Crystal & Symmetry & Case & Method & Remark & Result \\
\hline
β-Si3N4 & - & C-Ti pair (CSi–TiSi), net spin 1 μB at charge -1 and 0 μB at charge -2, in a metastable form at charge -1 & HISS & the spin is unsure; a lower electronic state was found; the carrier changes its orbital on the way; one vibration describes it poorly; from an extrapolated curve; such barriers missed their lab check, and real ones can be far lower & classical capture barrier from the configuration-coordinate curves (electron capture at charge -1) 0.62 eV; classical capture barrier from the configuration-coordinate curves (hole capture at charge -2) 2.28 eV \\
bond-breaking step CH3CH2OH* → CH3CHOH* + H* on iodine-precovered molybdenum (110), 5.3 I nm⁻² & - & 1.12 nm² cell & harmonic transition-state theory on optB88-vdW//rev-vdW-DF2 & the same calculation in rev-vdW-DF2 missed its lab check on clean surfaces' barriers; the layer rearranges into a higher form than its reference, and a lower one may exist; the barrier may be too high, as the path starts above the reactants' lowest state & log10 of the forward rate constant in s⁻¹ (200 °C) 1.0; log10 of the forward rate constant in s⁻¹ (300 °C) 2.9; log10 of the forward rate constant in s⁻¹ (400 °C) 4.3; log10 of the backward rate constant in s⁻¹ (300 °C, per site at unit coverages) 6.8 \\
wurtzite GaN & P63mc & Fe on Ga's site next to Si on Ga's site, charge +1, spin 5/2, about C1 symmetry, nucleus: Ga with 4 N at 1.93 to 2.01 Å, 3.15 Å from the atom with the most spin & r2SCAN on HSE06 geometries & the isotropic part lacks core polarization; in a test radical the isotropic part was over 25% off the all-electron value & isotropic ⁶⁹Ga hyperfine coupling a 8.32 MHz; axial ⁶⁹Ga hyperfine coupling b (A∥ = a + 2b) 1.04 MHz \\
a-InGaZnO4 (cooling rate 3 K/ps) & - & O atom (neighbours Ga at 1.85 Å (which has 4 O), In at 2.02 Å (5 O), In at 2.13 Å (5 O)), defect-free, quenched sample 8, 1 eV broadening, energy scale calibrated to ZnO's measured peak & r2SCAN with a full core hole & not checked against measurements; a learned potential made the glass & peak cross-section of the O K-edge absorption (1st of 2 peaks) 1.06 Mb; peak cross-section of the O K-edge absorption (2nd of 2 peaks) 0.93 Mb \\
O vacancy complexed with added fluorine near the interface of an Al2O3 film with its Ge(001) substrate & - & 0.4 Å into the amorphous Al2O3 from interface 1, the upper (001) face of Ge against Al2O3 & HSE & one site in one model & net spin moment (charge state -2) 1 μB; length of the F atom's shortest bond, to Al (charge state -2) 1.693 Å; intrinsic atomic orbital (IAO) charge of the F atom (charge state -2) -0.59 e; largest Hirshfeld spin of one atom, on Ge (charge state -2) 0.28 μB \\
amorphous 3:1:1 indium-gallium-zinc oxide & - & Ga atom (bonded to 5 O; 3.46 Å from the defect) at interstitial H (charge -1; as H on metal; nearest metals In at 1.8 Å, In at 2.0 Å, Ga at 3.2 Å, Zn at 3.3 Å and Ga at 3.5 Å) & LAK on r2SCAN geometries & such values missed their lab check; a learned potential made the glass; usually not the lowest form at this charge; the sign means little, as η is near 1 & quadrupole coupling C_Q of ⁷¹Ga -13.5 MHz \\
anatase TiO2(001) ALD starting surface with 4.7 terminal hydroxyls (OH) per nm² & - & reaction O-H* + TiCp(NMe2)3 → O-Ti(NMe2)3* + CpH (first ligand exchange), 1.28 nm² cell & RPBE//r2SCAN+rVV10 & not checked against measurements & reaction energy (from the separated reactants to the separated products) -0.17 eV; reaction energy (from the separated reactants to the separated products, at the best site found) -0.51 eV \\
a-In-Ga-O (cation ratio In:Ga = 1:1) & - & O atom (bonded to 2 In and 2 Ga; 3.72 Å from the defect) at an O vacancy with one H 2.4 Å away (charge -1; as H on metal; the missing O was bonded to 1 In and 2 Ga; the metals nearest to the vacant site are Ga at 1.3 Å, In at 1.9 Å, Ga at 2.2 Å, Ga at 3.6 Å and In at 3.6 Å) & HSE06 on r2SCAN geometries & such values missed their lab check; a learned potential made the glass; metals trap two of the electrons, and in HSE06 such forms are almost never as stable as charge +1 & quadrupole coupling C_Q of ¹⁷O 3.32 MHz \\